Calculated properties

Compound	Space group	System	Functional	Remark	Result
organosilicate glass (SiCOH) with two methyl groups to three Si (modelled as Si27C18O45H54)	-	one He atom, at one cell's lowest site, centred 2.35 Å from the nearest atom of the undisturbed glass, closest contact He to H 2.47 Å, at rest	r2SCAN+rVV10	the glass is a bond-switching model	Bader charge of He -0.01 e; largest displacement of an atom of the glass 0.12 Å; strain energy of the glass 0.00 eV
perovskite-structured SrTiO3	-	(110) film clamped to the lattice of SrMoO3, space group Cc, pseudocubic axes a ≤ b, single domain at 0 K and fixed strain	LDA	the same calculation in r2SCAN+rVV10 missed its lab check; seems to include a switch that may be irreversible; the cell is polar, so this may be a frozen ferroelectric's response; omits the quantum motion that keeps real SrTiO3 non-polar	permittivity between fields of ±1 MV/cm (normal to the film) 233; polarization induced by 1 MV/cm (normal to the film, in the stiffer sense) 12.24 μC/cm²; energy density stored at 1 MV/cm (normal to the film, in the stiffer sense) 5.06 J/cm³
amorphous InGaZnO4 of low density (4.75 g/cm³)	-	Ga atom (bonded to 4 O; 3.48 Å from the defect) at interstitial H (charge -1; as a hydroxyl; nearest metals Zn at 2.4 Å, In at 2.6 Å, In at 2.6 Å, In at 2.9 Å and Zn at 3.2 Å)	HSE06 on r2SCAN geometries	such values missed their lab check; a learned potential made the glass; it may ionize in a larger cell; metals trap two of the electrons, and in HSE06 such forms are almost never as stable as charge +1	quadrupole coupling C_Q of ⁷¹Ga 7.7 MHz
polar orthorhombic (Pca21) Hf0.5Zr0.5O2 with Ti on 9.38% of the cation sites	-	stress-free, one quasi-random Zr15Hf14Ti3O64 cell	PBEsol	not checked against measurements	computed band gap (counting any defect levels) 3.03 eV
Nb4CoP	P4/mcc	r2SCAN structure	r2SCAN	-	mean Fermi velocity 2.35 ×10⁵ m/s
SiH4 on GaN(0001) covered by F at three-quarters of a monolayer, counted per top Ga atom	-	coverage 0.95 per nm², intact	r2SCAN+rVV10	not checked against measurements; the slab has an unscreened polarization field; at best metastable, as a reacted form is lower in r2SCAN+rVV10; a bond of the surface opens	adsorption energy (negative if bound) -0.77 eV
4H-CSi	P63mc	O_C-Va_Si complex, 4H polytype, charge +1, spin 3/2, on the hexagonal site of C and the quasi-cubic site of Si, about Cs symmetry, nucleus: Si with 4 C at 1.85 to 1.89 Å, 1.85 Å from the atom with the most spin, mean of 4 alike	r2SCAN on HSE06 geometries	a state with opposed spins is lower; not HSE06's ground state	net spin on the atom (in its Voronoi cell) 0.009 electrons
substitutional Zr–S vacancy complex, with Zr at the W site, in freestanding monolayer 2H-WS2	-	-	rev-vdW-DF2	not checked against measurements	formation energy when neutral (from hcp Zr, bcc W and α-S) 2.37 eV
Si	-	Ag_Si-H_i complex, net spin 1 μB at charge +1 and 2 μB at charge 0	HISS	the spin is unsure; such values missed their lab check	relaxation energy (charge +1, from the geometry of charge 0) 0.12 eV; Huang Rhys factor (charge +1, from the geometry of charge 0) 8.2; effective phonon energy (charge +1, along the +1/0 configuration coordinate) 15 meV; relaxation energy (charge 0, from the geometry of charge +1) 0.12 eV; Huang Rhys factor (charge 0, from the geometry of charge +1) 8.3; effective phonon energy (charge 0, along the +1/0 configuration coordinate) 15 meV
β-N4Si3	P63/m	Au_Si defect, charge -2, spin 1/2, about C1 symmetry, nucleus: N with 3 Si at 1.72 to 1.75 Å, 4.65 Å from the atom with the most spin	DD-PBE0 on HSE06 geometries	-	isotropic ¹⁴N hyperfine coupling a 5.18 MHz; axial ¹⁴N hyperfine coupling b (A∥ = a + 2b) 1.15 MHz; quadrupole coupling eQVzz/h of ¹⁴N -2.29 MHz; net spin on the atom (in its Voronoi cell) 0.021 electrons
gas-phase reaction BiMe2(OiPr) → BiMe2 + OiPr	-	-	a collision-limit estimate on ωB97M(2)//PBE0-D3(BJ)	not checked against measurements	log10 of an upper bound on the high-pressure rate constant in s⁻¹ (200 °C) -10.3; log10 of an upper bound on the high-pressure rate constant in s⁻¹ (300 °C) -5.1; log10 of an upper bound on the high-pressure rate constant in s⁻¹ (400 °C) -1.5
ligand exchange between GaF3 and SiH3N(CH3)2 to give Ga(N(CH3)2)F2 and SiH3F in the gas phase	-	-	CCSD(T)//ωB97X-D3(BJ)	not checked against measurements	reaction enthalpy at 298 K -64.4 kJ/mol
interstitial H in a non-crystalline In-Sn-Zn mixed oxide (In:Sn:Zn = 3:1:2 by moles of metal)	-	145-atom sample no. 1, Fermi level at the conduction band minimum, against ½H2	HISS	a learned potential made the glass; not checked against measurements; includes a lasting rearrangement of the glass	formation energy at the most stable site (charge -1, as a hydroxyl beside two trapped electrons) -0.34 eV
the gas-phase reaction Cu(dmp)2 → Cu(dmp) + dmp	-	dmp: 3-dimethylaminopropyl	a collision-limit estimate on PBE0-D3(BJ)	not checked against measurements	log10 of an upper bound on the high-pressure rate constant in s⁻¹ (200 °C) -0.4; log10 of an upper bound on the high-pressure rate constant in s⁻¹ (300 °C) 3.4; log10 of an upper bound on the high-pressure rate constant in s⁻¹ (400 °C) 6.1
gas-phase dissociative electron attachment e⁻ + P(vinyl)2 → P(vinyl)⁻ (rearranged) + C2H3	-	-	CCSD(T)//ωB97X-D3(BJ)	not checked against measurements	thermochemical threshold energy at 0 K 2.40 eV
HfO2	Pca21	Va_Hf defect, charge -3, spin 1/2, about C1 symmetry, nucleus: Hf with 7 O at 2.03 to 2.26 Å, 3.2 Å from the atom with the most spin	PBEsol on HSE06 geometries	this charge is never the stable one; the electron may be partly the host's own; the isotropic part lacks core polarization	isotropic ¹⁷⁷Hf hyperfine coupling a -3.50 MHz; axial ¹⁷⁷Hf hyperfine coupling b (A∥ = a + 2b) -0.15 MHz
bare Cu(111)	-	tricarbonyl(trimethylenemethane)ruthenium adsorbed on a full inhibitor layer of butylphosphonic acid (bound by BuPO3H2 → PC4H10O3* + ½ H2; 5.4 per nm²), less one molecule per cell,, 1.48 nm² cell, gas at 10 Pa	transition-state theory on optB88-vdW//r2SCAN+rVV10	not checked against measurements; the reference layer relaxed to a lower form; with estimated vibrations	log10 of the equilibrium fractional coverage by the intact molecule, ignoring reactions (250 °C) -8.9
2H-stacked WS2 (P63/mmc) in which nitrogen substitutes for 1.56% of the sulfur atoms (impurity density 5.7×10²⁰ cm⁻³)	-	bulk layered crystal, periodic array of neutral dopants, at the undoped r2SCAN+rVV10 lattice, no spin-orbit coupling	r2SCAN on r2SCAN+rVV10 geometries	not checked against measurements	Fermi level below the valence band edge (undoped host with as many holes in jellium) 0.356 eV
bare ruthenium(0001)	-	reaction Ru(EtCp)2 → C14H17Ru* + H* (by C-H scission; Ru(EtCp)2 = bis(ethylcyclopentadienyl)ruthenium) at a full inhibitor layer of benzenethiol (bound by PhSH → C6H5* + S* + ½ H2; 1.9 per nm²), 1.57 nm² cell	optB88-vdW//r2SCAN+rVV10	not checked against measurements; an unconfirmed saddle; the inhibitors move aside, over an unknown barrier	transition-state energy (relative to the separated reactants) 1.91 eV; activation barrier (from the adsorbed state) 2.92 eV; shift of the transition-state energy by the inhibitor (inhibited less uninhibited surface, each at its best site) 3.58 eV
C2H6 adsorbed on Si-terminated TiSi(210) (axes b < c < a)	-	-	rev-vdW-DF2	-	zero-point energy change on adsorption 0.02 eV; net Bader charge on the adsorbate -0.05 e; work function change on adsorption (one adsorbate per 0.97 nm²) -0.41 eV; highest harmonic wavenumber of the adsorbate 3014 cm-1
amorphous Ga-Zn oxide (Ga:Zn = 2:1)	-	Ga atom (bonded to 4 O; 3.25 Å from the defect) at interstitial H (charge -1; as a hydroxyl; nearest metals Zn at 2.6 Å, Zn at 2.6 Å, Zn at 2.6 Å, Zn at 2.7 Å and Zn at 2.7 Å)	LAK on r2SCAN geometries	such values missed their lab check; a learned potential made the glass; metals trap two of the electrons, and in HSE06 such forms are almost never as stable as charge +1; includes a lasting rearrangement of the glass	quadrupole coupling C_Q of ⁷¹Ga 15.9 MHz
Al-substituted Si3Ge (P-4m2, 1.04% of Si atoms replaced, dopant density 3.8×10²⁰ cm⁻³)	-	ordered alloy, periodic array of neutral dopants, site beside 2 Si and 2 Ge, at the undoped r2SCAN lattice, site symmetry mm2, no spin-orbit coupling	LAK on r2SCAN geometries	the same calculation in HSE06 missed its lab check; another form is close in energy, and other methods may prefer it	computed change in the band gap (undoped host with as many holes in jellium) 0.007 eV; optical effective mass (undoped host with as many holes in jellium) 0.340 m_e; unscreened plasma energy (undoped host with as many holes in jellium) 1.24 eV
P63mc 4H-SiC with 2.78% B occupancy of the C sublattice (1.3×10²¹ cm⁻³)	-	periodic array of neutral dopants, site beside 4 Si (quasi-cubic), at the undoped r2SCAN lattice, site symmetry 3m, no spin-orbit coupling	TASK on r2SCAN geometries	not checked against measurements; another form is close in energy, and other methods may prefer it; its carriers are neither clearly free nor bound	magnetic moment per dopant 0.65 μB; magnetic moment on B 0.12 μB; magnetic moment on B's neighbors 0.07 μB
Rh	Fm-3m	Mg on Rh's site at the coherent twin boundary on (111)	PBEsol on r2SCAN geometries	not checked against measurements	segregation energy (on the site nearest the fault plane, negative if bound) -0.099 eV; segregation energy (on the lowest site near the fault, negative if bound) -0.074 eV